DFT results

hexagonal V3InC2 in P63/mmc was studied in r2SCAN, where its logarithmic derivative of the magnetic moment with respect to volume equals 18.6 and its modulus of hydrostatic compression equals 180 GPa.

Within r²SCAN+U, monoclinic Cu2Mn3O8 in C2/m is found to have a separation of the two highest valence bands in the VBM spin channel of 0.14 eV.

Within r²SCAN+U+rVV10, triclinic Tl2PbCrCl6 in P-1 is found to have a separation of the two highest valence bands in the VBM spin channel of 1.00 eV.

Within r²SCAN+U, tetragonal KRaUO4 in I4mm is found to have a CBM effective mass of 2.80 mₑ.

CaYGa in P63/mmc was studied in r2SCAN, where its number of electrons in occupied 4d states per Y atom equals 2.2, its band center ε_4d − E_F of occupied Y states equals -1.54 eV, its number of electrons in occupied 4s states per Ga atom equals 1.3, its band center ε_4s − E_F of occupied Ga states equals -6.03 eV, its number of electrons in occupied 4p states per Ga atom equals 3.0 and its band center ε_4p − E_F of occupied Ga states equals -1.45 eV.

tetragonal BaGdCuO2(BO3) in P4bm was studied in r²SCAN+U, where its magnetic moment equals 0.00 μ_B/atom.

rhombohedral Pt3Ag2 in R-3m was studied in r2SCAN, where its d_NN(Ag–Ag) equals 2.77 Å and its d_NN(Pt–Pt) equals 2.77 Å.

The 193Ir Mössbauer spectrum of Mg6IrPd2 in P-3m1 was studied in r2SCAN, where its chemical isomer shift of Ir relative to iridium metal equals 0.25 mm/s.

Within HSE06, orthorhombic C7H9NO3 in P212121 is found to have a calculated minimum direct energy gap of 4.03 eV and a calculated E_g (with SOC) of 4.02 eV.

Within r²SCAN+rVV10, triclinic InGaS3 in P1 is found to have a number of electrons in occupied 5s states per In atom of 0.9, a centre of gravity of the occupied In 5s states with respect to the top of the valence band of -6.81 eV, a number of electrons in occupied 5p states per In atom of 1.5, a number of electrons in occupied 4s states per Ga atom of 1.0, a centre of gravity of the occupied Ga 4s states with respect to the top of the valence band of -7.44 eV and a number of electrons in occupied 4p states per Ga atom of 1.7.

Within r2SCAN, rhombohedral Ca3Ni6Cu2Al in R-3m is found to have a width of the hyperbolic frequency range of 0.00 eV and an absorptive part ε_2 of the interband dielectric function averaged from 800 to 2500 nm of 44.

InTeSe3 in P21/m was studied in HSE06, where its calculated E_g (with SOC) equals 0.00 eV.

tetragonal CaNi2As2 in P4/nmm was studied in r2SCAN, where its Re(ε) at 633 nm equals -5.2 and its imaginary relative permittivity (2nk) at 633 nm equals 9.0.

Ca4SnP in P4/mmm was studied in r2SCAN, where its EFG V_zz (Ca) equals -1.16 ×10²¹ V/m², its asymmetry parameter of the electric field gradient at Ca equals 0.53, its Ca NQCC (absolute value) equals 1.14 MHz, its highest Ca NQR frequency equals 0.237 MHz, its EFG V_zz (Sn) equals 2.55 ×10²¹ V/m² and its asymmetry parameter of the electric field gradient at Sn equals 0.00.

Within r²SCAN+rVV10, orthorhombic Y3Sb2S in Immm is found to have a N_4d(E_F) of Y in states/(eV·Y atom) of 0.46, a N_5s(E_F) of Sb in states/(eV·Sb atom) of 0.003, a N_5p(E_F) of Sb in states/(eV·Sb atom) of 0.098 and a N_3p(E_F) of S in states/(eV·S atom) of 0.042.

monoclinic C6H8CoO4 in P2/c was studied in r²SCAN+rVV10, where its shear modulus equals 7.4 GPa, its E equals 19.7 GPa, its ν equals 0.34, its calculated density equals 1.96 g cm⁻³, its modulus of hydrostatic compression equals 19.3 GPa and its elastic anisotropy (universal index) equals 11.

Within r²SCAN+rVV10, C16H19BrO3 in P-1 is found to have a mean atomic volume of 9.0 Å3/atom.

tetragonal V14MoRh in P4/mmm was studied in r2SCAN, where its resistivity–mean free path product along the worst axis equals 5.68 ×10⁻¹⁶ Ω m² and its spin polarization of the current equals 1 %.

tetragonal ordered SrTe0.5Se0.5 in P4/mmm was studied in r²SCAN+rVV10, where its EFG V_zz (Te) equals 0.073 ×10²¹ V/m², its asymmetry parameter of the electric field gradient at Te equals 0.00, its EFG V_zz (Se) equals -0.016 ×10²¹ V/m² and its asymmetry parameter of the electric field gradient at Se equals 0.00.

Within r²SCAN+U+rVV10, monoclinic MoOCl3 in P21/c is found to have a B/G of 2.07, a longitudinal wave speed c_L of 2.77 km s⁻¹, a transverse wave speed c_T of 1.50 km s⁻¹, a Debye velocity of 1.68 km s⁻¹, a θ_D of 176 K and a minimum phonon thermal conductivity of 0.40 W/(m K).

Sc2Pd2Al in Immm was studied in r2SCAN, where its mean atoms-in-molecules (AIM) charge on Sc equals 1.58 e, its mean atoms-in-molecules (AIM) charge on Pd equals -2.03 e and its mean atoms-in-molecules (AIM) charge on Al equals 0.91 e.

trigonal CsTlFe2I8 in P-3 was studied in r²SCAN+U+rVV10, where its largest on-site spin moment (sphere-integrated) equals 3.82 μ_B.

Within r²SCAN+rVV10, rhombohedral KLi2SbI6 in R-3 is found to have a CBM effective mass of 4.10 mₑ.

Within r2SCAN, rhombohedral FrTcF6 in R-3m is found to have an EFG V_zz (Fr) of 8.20 ×10²¹ V/m², an asymmetry parameter of the electric field gradient at Fr of 0.20, an EFG V_zz (Tc) of 19.5 ×10²¹ V/m², an asymmetry parameter of the electric field gradient at Tc of 0.08, a Tc NQCC (absolute value) of 60.8 MHz and a highest Tc NQR frequency of 10.1 MHz.